At the DFT (LDA) level, wurtzite GaN with 25% Be and 25% Ge on the cation sublattice (stress-free, one quasi-random Ga24Be12Ge12N48 cell) (remark: not checked against measurements) shows a longitudinal sound speed along c at open circuit of 8.58 km/s.
According to r2SCAN+rVV10, the band of the O-H stretch of weakly hydrogen-bonded OH bonded to Ga and In (one mode per cell) at the reacting site after the step O-H* + Si2Cl6 → O-Si(SiCl3)Cl2* + HCl (SiCl3 = trichlorosilyl) on amorphous InGaZnO4 with a surface OH density of 6.9 nm⁻² (1.2 nm² cell) (remark: such values missed their lab check in r2SCAN+rVV10; one small patch, and a learned potential made the glass; the product may have lower forms) has a harmonic wavenumber of 3711 cm-1 and a harmonic wavenumber with D in place of H of 2701 cm-1.
At the PBEsol (partly with r2SCAN force constants) + T-matrix and Boltzmann transport level, La_Ga in wurtzite GaN (charge +1, 1 unpaired electron, no free-carrier scattering, 1e20 defects/cm³) (remark: the same calculation in r2SCAN missed its lab check on dopants that give free carriers; the defect's scattering is probably a little low; leaves out scattering by the defect's spin or reorientation; rough, as its electronic state depends on the k-points; sensitive to a small gap between the defect's levels) shows a mean phonon-defect scattering rate (1 THz) of 1.4 ns⁻¹, a mean phonon-defect scattering rate (1.5 THz) of 85 ns⁻¹, a mean phonon-defect scattering rate (2 THz) of 160 ns⁻¹, a mean phonon-defect scattering rate (3 THz) of 66 ns⁻¹, a mean phonon-defect scattering rate (4 THz) of 55 ns⁻¹ and a mean phonon-defect scattering rate (6 THz) of 57 ns⁻¹.
According to r2SCAN+rVV10, HCl-exposed hydroxylated m-ZrO2(001) (starting surface 7.5 bridging OH/nm², HCl uptake 5.6 per nm²) (1.07 nm² cell) (remark: a rebuilt layer, which a real surface needn't reach) has a highest occupied level of the slab's upper half (relative to vacuum) of -8.39 eV and a lowest unoccupied level of the slab's upper half (relative to vacuum) of -4.42 eV.
At the r2SCAN+rVV10//rev-vdW-DF2 level, CH3OH* dissociation to CH2OH* + H* on Cl/Mo(110) with 8.9 Cl atoms/nm² (1.12 nm² cell) (remark: the same calculation in rev-vdW-DF2 missed its lab check on clean surfaces' barriers; the layer rearranges into a higher form than its reference, and a lower one may exist; it binds differently on the clean surface) shows an energy of the transition state less that on the clean surface, both relative to the gas of 1.43 eV.
According to HSE06 on r2SCAN geometries, a Ga atom (bonded to 5 O at 1.88 to 2.01 Å) in amorphous In-Ga-O with In:Ga = 1:5 (defect-free, quenched sample 5) (remark: such values missed their lab check; a learned potential made the glass) has a quadrupole coupling C_Q of ⁷¹Ga of 13.1 MHz.
At the hybrid DFT (HSE06) level, Ta_Ga in zinc-blende GaP [F-43m] (charge 0, spin 1, about Td symmetry, nucleus: Ta with 4 P at 2.42 to 2.43 Å, part of the defect and with the most spin) (remark: transition-metal guests' couplings missed their lab check; the orbital term is left out, and may be large; the isotropic part lacks core polarization; in a test radical the isotropic part was over 25% off the all-electron value) shows an axial ¹⁸¹Ta hyperfine coupling b (A∥ = a + 2b) of 0.00 MHz.
According to HSE06 on r2SCAN geometries, an In atom (bonded to 6 O at 2.06 to 2.51 Å) in amorphous oxide with a metal composition of In:Ga:Zn = 10:1:1 (defect-free, quenched sample 6) (remark: such values missed their lab check, which had only other elements; a learned potential made the glass) has a quadrupole coupling C_Q of ¹¹⁵In of -361 MHz.
At the optB88-vdW//rev-vdW-DF2 level, the reaction H2* + Cl* → HCl* + H* on Si-terminated tetragonal WSi2(112) precovered with 8.0 Cl per nm² (1.24 nm² cell) (remark: the same calculation in rev-vdW-DF2 missed its lab check on clean surfaces' barriers; the surface itself rearranges; the layer rearranges into a lower form than its reference; the layer has a lower arrangement that the search missed; the barrier may be too high, as the path starts above the reactants' lowest state; may include a further rebuilding of the surface; DFT didn't follow the whole path) shows an activation barrier from the separately adsorbed reactants of 1.52 eV.
At the DD-PBE0 on HSE06 geometries level, Mo_In in bixbyite In2O3 [Ia-3] (charge +1, spin 1, on the In site with 6 O at a mean 2.19 Å, about C2 symmetry, nucleus: O with 1 Mo at 2.01 Å and 3 In at 2.24 to 2.30 Å, 2.01 Å from the atom with the most spin, mean of 2 alike) shows an isotropic ¹⁷O hyperfine coupling a of 1.12 MHz, an axial ¹⁷O hyperfine coupling b (A∥ = a + 2b) of -2.77 MHz and a net spin on the atom (in its Voronoi cell) of 0.043 electrons.
According to r2SCAN+rVV10//rev-vdW-DF2, Ti(N(CH3)2)2Cl2 adsorbed on Si-terminated C54-TiSi2(111) precovered with 8.8 Cl per nm² (1.36 nm² cell) (remark: the same calculation in rev-vdW-DF2 missed its lab check on clean surfaces; the surface itself rearranges; the layer rearranges into a lower form than its reference; the search may have missed a lower arrangement of the layer; may include a further rebuilding of the surface; it binds differently on the clean surface) has a change in adsorption energy from the clean surface (positive if weaker) of 1.23 eV.
According to DFT (r2SCAN), an O atom (bonded to 1 Ga and 2 Zn at 1.80 to 1.90 Å) in amorphous Ga-Zn-O with Ga:Zn = 2:1 (defect-free, quenched sample 4) (remark: such values missed their lab check; a learned potential made the glass) has a quadrupole coupling C_Q of ¹⁷O of 5.26 MHz and a field-gradient asymmetry η of 0.78.
At the DFT (PBEsol) level, Li diffusion along the Σ11 symmetric tilt grain boundary of fcc Rh with boundary plane (113) and tilt axis [1-10] (remark: the same calculation in r2SCAN missed its lab check) shows a segregation energy from its most stable site in bulk Rh (negative if bound) of -0.16 eV.
According to DFT (PBEsol), the polar Pca2₁ phase of ZrO2 with 6.25 cat.% Nd and compensating vacancies on 1.56% of O sites ((001) film at -2% biaxial strain, one quasi-random Zr30Nd2O63 cell, uniform polarization reversal with oxygen crossing the cation planes, through Pbcm) (remark: the same calculation in r2SCAN+rVV10 missed its lab check; real films switch at far lower fields) has an intrinsic coercive field from the path's steepest slope (forward) of 15.3 MV/cm and an intrinsic coercive field from the path's steepest slope (backward) of 13.9 MV/cm.
According to optB86b-vdW on r2SCAN geometries, vacancy-mediated Sb diffusion in Al3Ni2 [P-3m1] (on Al's site, paired with a vacancy of Al) (remark: not checked against measurements; an upper bound; activation energies built on it missed their lab check) has a migration barrier (within the (001) plane) of 1.32 eV, a upper bound on the migration barrier (in all three dimensions) of 1.86 eV and a top of the highest hop in which the guest moves (above the lowest guest-vacancy pair) of 1.08 eV.
At the RPBE-D3//r2SCAN+rVV10 level, CoCp2 adsorbed on bare β-Si3N4(0001) (coverage 0.67 per nm², intact) (remark: not checked against measurements; partly dissociated, with a bond stretched by over 18%; the surface is metastable, as it has a lower form) shows an adsorption energy (negative if bound) of -3.64 eV.